Calculated properties

Task: estimate the r2SCAN+rVV10 result for glassy 87ZrO2·13Al2O3 (remark: a learned potential made the glass; this method failed its lab check; its conductivities tend to be low).
Answer: 600 K thermal conductivity by the Allen-Feldman (AF) method 1.25 W/m-K